r2SCAN predicts that the (001) surface of Hf$_8$Cu$_5$Pb$_2$ intermetallic [I4/mmm] (remark: on the Hf side of (001), nearest to Hf) has a ΔE‡_diss from H$_2$(g) (r²SCAN) of 0.04 eV. r2SCAN predicts that the (001) surface of Cu$_3$La$_4$Ge$_2$O$_6$ [C2/m] (remark: on the O side of (001), next to La and O) has a ΔE‡_diss from H$_2$(g) (r²SCAN) of 0.1 eV, a r2SCAN H$_2$* dissociation barrier of 0.19 eV, a r2SCAN TS energy for H$_2$ dissociation relative to the gas-phase molecule and clean surface of 0.10 eV and an E$_{ads}$(dissociated H$_2$, adjacent fragments, r2SCAN) of -0.08 eV. r2SCAN gives the (001) surface of Mn$_3$Al$_4$Cr$_2$O$_{12}$ (manganese aluminum chromium oxide) [I4$_1$/amd] (remark: on (001), next to Al and O) a ΔE‡_diss from H$_2$(g) (r²SCAN) of 0.76 eV and a r2SCAN TS energy for H$_2$ dissociation relative to the gas-phase molecule and clean surface of 0.76 eV. r2SCAN gives the (111) surface of α-trimagnesium dinitride (remark: on (111), next to Mg and N) a ΔE‡_diss from H$_2$(g) (r²SCAN) of 0.15 eV, a r2SCAN H$_2$* dissociation barrier of 0.22 eV, a r2SCAN TS energy for H$_2$ dissociation relative to the gas-phase molecule and clean surface of 0.15 eV and an E$_{ads}$(dissociated H$_2$, adjacent fragments, r2SCAN) of -1.10 eV. r2SCAN gives the (001) surface of Y$_4$BiSe$_4$ (yttrium bismuth selenide) [I4/m] (remark: on (001), next to Bi and Y) a ΔE‡_diss from H$_2$(g) (r²SCAN) of 1.11 eV, a r2SCAN H$_2$* dissociation barrier of 1.30 eV, a r2SCAN TS energy for H$_2$ dissociation relative to the gas-phase molecule and clean surface of 1.11 eV and an E$_{ads}$(dissociated H$_2$, adjacent fragments, r2SCAN) of 1.04 eV. r2SCAN gives the (101) surface of LiPd2ScTe2 [I-42d] (remark: on (101), with the saddle 0.08 eV below the gas) a ΔE‡_diss from H$_2$(g) (r²SCAN) of 0 eV. r2SCAN gives the (0001) surface of Ti9Cd2Tl2Al2C5 [R3m] (remark: on the first side of (0001), next to Cd) a ΔE‡_diss from H$_2$(g) (r²SCAN) of 1.2 eV, an E$_{ads}$(dissociated H$_2$, adjacent fragments, r2SCAN) of 0.28 eV and a r2SCAN TS energy for H$_2$ dissociation relative to the gas-phase molecule and clean surface of 1.20 eV. the study of a molecule's splitting in DFT (r2SCAN, on a path from the gas that only a learned potential relaxed) gives the (110) surface of YRhTe (yttrium rhodium telluride) [F-43m] (remark: on (110)) a ΔE‡_diss from H$_2$(g) (r²SCAN) of 0 eV.